## gallium arsenide (GaAs) [F-43m], ordered Sb-for-As substitution (1 per 8 As sites), electrically neutral F-43m cell of Ga8As7Sb, tensile test along [111], fully relaxed apart from the imposed strain
r2SCAN meta-GGA results
shortest Ga-As distance (among the unstrained crystal's neighbours, at the highest stress): 2.47 Å
longest Ga-As distance (among the unstrained crystal's neighbours, at the highest stress): 2.92 Å
shortest Ga-Sb distance (among the unstrained crystal's neighbours, at the highest stress): 2.61 Å
longest Ga-Sb distance (among the unstrained crystal's neighbours, at the highest stress): 2.85 Å